Computed values

A neutral native Si interstitial (Si(i)) in CrSi4P4 (P1, no. 1) (36-atom supercell) was studied in HISS, where its density of states within about 0.4 eV of the Fermi level equals 0.113 states/eV per atom, its spin polarisation near the Fermi level equals -72.18 %, its net spin moment of the cell equals 6.014 μB and its largest spin moment on one atom equals 2.587 μB.
intermetallic NbMo2Rh (Ama2, no. 40) was studied in r²SCAN, where its lattice constant a equals 5.006 Å, its lattice constant b equals 7.145 Å, its lattice constant c equals 7.073 Å, its density equals 10.18 g/cm³, its mean distance to the nearest neighbour equals 2.571 Å and its mean distance from Rh to its 12 nearest neighbours equals 2.808 Å.
Neutral antisite Sn on the Zr sublattice (Sn(Zr)) (8-fold site) in zirconium tin carbide Zr5Sn3C (P6_3/mcm, no. 193) (36-atom supercell) was studied in r2SCAN+SOC (remark: doubtful: the average over energy may be far from the value at the Fermi level itself, and can even change the other way), where its density of states within about 0.4 eV of the Fermi level equals 0.466 states/eV per atom.
The (101) surface of Y3Ag2In (P4/mmm) (3.4 Å film) was studied in GGA-PBEsol, where its density of states within about 0.2 eV of the Fermi level equals 1.365 states/eV per atom.
Within GGA-PBEsol, intermetallic Zr2Pt2GaBi (I-42d, no. 122) is found to have an elastic Debye temperature of 273.8 K.
intermetallic CaYRh4Sn2 (P-6m2, no. 187) was studied in PET-OMat-S (machine-learned potential), where its formation energy equals -0.61 eV per atom.
Within r2SCAN+rVV10, Sc3Pt2Ag3 (P-62m) (remark: doubtful: it includes the strain energy of another functional's geometry) is found to have a formation energy of -0.75 eV per atom.
Neutral antisite Ag on the Pt sublattice (Ag(Pt)) in intermetallic LaPt2Ag3 (P6/mmm, no. 191) (36-atom supercell) was studied in HSE12s, where its density of states within about 0.4 eV of the Fermi level equals 0.334 states/eV per atom.
The neutral P vacancy (V(P)) in SrLa2P2N6 (P-1, no. 2) (33-atom supercell) was studied in vdW-DF-C09, where its net spin moment of the cell equals 1 μB and its largest spin moment on one atom equals 0.344 μB.
Within PET-MAD-S 1.6 (machine-learned potential), HgZn3Se3Te (Pm, no. 6) is found to have a shear modulus (Hill average) of 22.08 GPa, a Young's modulus (Hill average) of 58.08 GPa and a Poisson's ratio (Hill average) of 0.315.
Sr2NiCuAs2 (P-6m2) was studied in PBEsol+DMFT, where its largest lasting moment of a d shell in the paramagnet equals 0.229 μB and its largest instantaneous moment of a d shell equals 0.951 μB.
Within r²SCAN, the (010) surface of MgCdSSe (Pm, no. 6) (t_film = 14.6 Å) is found to have an ionization energy of 6.31 eV.